Calculated properties

Ti6PtAs2 (P-62m) by r²SCAN => Bader volume averaged over Ti sites 11.9 Å3, Bader volume averaged over Pt sites 26.7 Å3, Bader volume averaged over As sites 24.1 Å3
Sc4AuC2As (#187) by r²SCAN => Bader volume averaged over Sc sites 10.2 Å3, Bader volume averaged over Au sites 28.3 Å3, Bader volume averaged over C sites 18.3 Å3, Bader volume averaged over As sites 26.7 Å3
CaVF5 (#14) by r2SCAN+U => Bader volume averaged over Ca sites 11.8 Å3, Bader volume averaged over V sites 7.8 Å3, Bader volume averaged over F sites 15.8 Å3
NdMgSi2 (#141) by r²SCAN => Bader volume averaged over Nd sites 21.1 Å3, Bader volume averaged over Mg sites 8.0 Å3, Bader volume averaged over Si sites 27.1 Å3
At2Cl (#5) by r2SCAN+rVV10 => Bader volume averaged over At sites 44.3 Å3, Bader volume averaged over Cl sites 30.4 Å3
YZnTe2 (Amm2) by r2SCAN+rVV10 => Bader volume averaged over Y sites 16.2 Å3, Bader volume averaged over Zn sites 17.2 Å3, Bader volume averaged over Te sites 35.4 Å3
CuAl2-type Zr2Rh by r²SCAN => Bader volume averaged over Zr sites 18.0 Å3, Bader volume averaged over Rh sites 23.6 Å3
CaMnNiAs2 (#119) by r²SCAN => Bader volume averaged over Ca sites 14.0 Å3, Bader volume averaged over Mn sites 12.4 Å3, Bader volume averaged over Ni sites 14.3 Å3, Bader volume averaged over As sites 24.8 Å3
Rb4NpF10 (I4/m) by r2SCAN+U => Bader volume averaged over Rb sites 25.8 Å3, Bader volume averaged over Np sites 13.5 Å3, Bader volume averaged over F sites 16.2 Å3
Tl2Ag2TeS4 (C2/m) by r²SCAN => Bader volume averaged over Tl sites 29.2 Å3, Bader volume averaged over Ag sites 18.1 Å3, Bader volume averaged over Te sites 20.3 Å3, Bader volume averaged over S sites 25.3 Å3
InTa2S4 (#44) by r²SCAN => Bader volume averaged over In sites 28.7 Å3, Bader volume averaged over Ta sites 13.0 Å3, Bader volume averaged over S sites 23.9 Å3
calcium silicon nitride (#33) by r²SCAN => Bader volume averaged over Ca sites 12.4 Å3, Bader volume averaged over Si sites 3.3 Å3, Bader volume averaged over N sites 16.9 Å3
CaLa3O4Se3 (Amm2) by r²SCAN => Bader volume averaged over Ca sites 13.0 Å3, Bader volume averaged over La sites 20.2 Å3, Bader volume averaged over O sites 14.7 Å3, Bader volume averaged over Se sites 32.4 Å3
Nb3PdC (#63) by r²SCAN => Bader volume averaged over Nb sites 14.5 Å3, Bader volume averaged over Pd sites 20.9 Å3, Bader volume averaged over C sites 11.4 Å3
Sr2PbO4-type manganese(II) orthogermanate by r2SCAN+U => Bader volume averaged over Mn sites 9.8 Å3, Bader volume averaged over Ge sites 6.3 Å3, Bader volume averaged over O sites 11.6 Å3
Cs2PoF7 (C2/c) by r²SCAN => Bader volume averaged over Cs sites 34.9 Å3, Bader volume averaged over Po sites 12.1 Å3, Bader volume averaged over F sites 15.2 Å3
corundum-type thulium sesquisulfide by r²SCAN => Bader volume averaged over Tm sites 14.6 Å3, Bader volume averaged over S sites 30.5 Å3
Hf2Zn2Ga (#65) by r²SCAN => Bader volume averaged over Hf sites 16.1 Å3, Bader volume averaged over Zn sites 16.4 Å3, Bader volume averaged over Ga sites 20.1 Å3
MnRhSnO6 (#102) by r2SCAN+U => Bader volume averaged over Mn sites 6.9 Å3, Bader volume averaged over Rh sites 10.8 Å3, Bader volume averaged over Sn sites 9.6 Å3, Bader volume averaged over O sites 11.4 Å3
Zr4PtGa3 (#25) by r²SCAN => Bader volume averaged over Zr sites 15.7 Å3, Bader volume averaged over Pt sites 26.9 Å3, Bader volume averaged over Ga sites 21.6 Å3
AgAu2GeTe4 (#121) by r2SCAN+rVV10 => Bader volume averaged over Ag sites 24.7 Å3, Bader volume averaged over Au sites 28.6 Å3, Bader volume averaged over Ge sites 21.7 Å3, Bader volume averaged over Te sites 34.1 Å3
ScNi5 (P6/mmm) by r²SCAN => Bader volume averaged over Sc sites 10.7 Å3, Bader volume averaged over Ni sites 12.8 Å3
Ag5MnCl12 (#12) by r2SCAN+rVV10 => Bader volume averaged over Ag sites 17.6 Å3, Bader volume averaged over Mn sites 8.4 Å3, Bader volume averaged over Cl sites 26.6 Å3
Co5Pt2 (#12) by r²SCAN => Bader volume averaged over Co sites 10.4 Å3, Bader volume averaged over Pt sites 17.0 Å3